DFT results

vitreous GeS₂, reaction Ge-S + HF → Ge-F + H-S of one molecule with one Ge-S bond, one 2.27 Å bond taken as typical, in a 82° Ge–S–Ge linkage with 4 S on the attacked Ge and 2 Ge on the leaving-group S, reactant state with the molecule nearby by r2SCAN+rVV10 (remark: a learned potential made the glass) => distance between the attacked Ge and the leaving S 2.29 Å, distance from the molecule-derived F to the attacked Ge site 3.81 Å, distance between the F of the molecule and the transferred H 0.96 Å, distance d(S–H) between the leaving and transferred atoms 2.03 Å